compound  system  functional  remark  result
a 3-atom Ag cluster on monolayer WS2  lowest heaped or upright form  r2SCAN+rVV10  -  shortest intracluster Ag–Ag distance 2.61 Å; min. distance to a surface sulfur atom 2.54 Å; total Bader charge of the cluster 0.40 e; μ_spin(cluster), Hirshfeld 0.4 μB; adhesion energy relative to the free cluster frozen in its supported geometry (positive = bound) 1.57 eV
Ag_5 cluster on monolayer MoS2  lowest in energy among the flat-lying isomers  r2SCAN+rVV10  the program warned about an electronic state; the flat form isn't level  shortest intracluster Ag–Ag distance 2.68 Å; min. distance to a surface sulfur atom 2.57 Å; total Bader charge of the cluster 0.55 e; μ_spin(cluster), Hirshfeld 0.5 μB; adhesion energy relative to the free cluster frozen in its supported geometry (positive = bound) 2.26 eV
Ag_4 adsorbed on NH-for-N substituted TiN(111) (the next N layer fully replaced by NH)  lowest in energy among the flat-lying isomers  r2SCAN+rVV10  an idealized termination  shortest intracluster Ag–Ag distance 2.65 Å; min. distance to a surface hydrogen atom 2.50 Å; total Bader charge of the cluster -0.15 e; μ_spin(cluster), Hirshfeld 0.2 μB; adhesion energy relative to the free cluster frozen in its supported geometry (positive = bound) 1.35 eV
6-atom silver cluster adsorbed on θ-TaN(0001) whose next N sites are all filled by NH  most stable isomer not lying flat on the surface  DFT-PBEsol  an idealized termination  shortest intracluster Ag–Ag distance 2.63 Å; min. distance to a surface hydrogen atom 2.23 Å; total Bader charge of the cluster -0.04 e; μ_spin(cluster), Hirshfeld 0.0 μB; adhesion energy relative to the free cluster frozen in its supported geometry (positive = bound) 0.94 eV
Ag_5 cluster on Si(111):H with each top-layer Si atom bonded to one H  most stable isomer not lying flat on the surface  r2SCAN+rVV10  -  shortest intracluster Ag–Ag distance 2.66 Å; min. distance to a surface hydrogen atom 1.89 Å; total Bader charge of the cluster 0.12 e; μ_spin(cluster), Hirshfeld 0.6 μB; adhesion energy relative to the free cluster frozen in its supported geometry (positive = bound) 1.46 eV